{"formula": "Fe1 Ge1 Si30", "sg": "P1, #1", "case": "Mn substituting for Fe (Mn_Fe)", "xc": "the study of a defect (r2SCAN, along one configuration coordinate)", "HR factor of the defect": 2.5, "acceptor emission bandwidth at RT [eV]": 0.17}
{"formula": "As1 Ge1 In1 O6", "sg": "P-31c, #163", "xc": "r2SCAN+rVV10", "electron effective mass [mₑ]": 0.26}
{"formula": "O6 Th1 Ti2", "sg": "P-31m, #162", "case": "vacancy on the O sublattice (V_O)", "xc": "r2SCAN, against HSE06's band edges", "depth of the V_O donor level below the conduction band edge [eV]": 0.94, "min(E_T − E_V, E_C − E_T) for the deepest defect level [eV]": 1.09}
{"formula": "As1 Ba6 Mo5 O24", "sg": "P-1, #2", "case": "(001) surface plane", "xc": "r2SCAN meta-GGA", "remark": "on (001), C nearest to Ba, H to O", "dissociative chemisorption energy of CH4 with neighbouring fragments, using the run's exchange-correlation functional [eV]": -0.54}
{"formula": "Cu1 O6 V2", "sg": "I-42d, #122", "xc": "HSE06 hybrid DFT", "cell volume per atom [A^3/atom]": 14.5}
{"formula": "ordered Rb0.5Li0.5Sn", "sg": "R-3m, #166", "case": "(0001) surface plane", "xc": "r2SCAN+rVV10", "surface energy σ [J/m^2]": 0.39}
{"formula": "Al2 Cr4 O9", "sg": "P321, #150", "xc": "HSE06 hybrid DFT", "net magnetic moment μ [μ_B/atom]": 0.00}
{"formula": "Au2 Co3 Ta4", "sg": "I4/mmm, #139", "case": "(001) surface plane", "xc": "r2SCAN meta-GGA", "surface energy σ [J/m^2]": 1.97}
{"formula": "In2 V2 W15", "sg": "P4/mmm, #123", "xc": "r2SCAN meta-GGA", "E_f [eV per atom]": 0.01}
{"formula": "CaMgSn2S4", "sg": "R-3m", "xc": "r2SCAN+rVV10", "cell volume per atom [A^3/atom]": 22.5}
{"formula": "Co1 Fe1 Sc1", "sg": "Imma, #74", "xc": "r2SCAN meta-GGA", "mean E_vac for a set of vacancies [eV]": 2.47}
{"formula": "As4 Cd1", "sg": "P21/c, #14", "case": "start: HSE06", "xc": "G₀W₀@HSE06", "minimum direct G0W0 band gap (HSE06 starting point) [eV]": 0.64, "E_g^dir − E_g (HSE06+G0W0) [eV]": 0.24}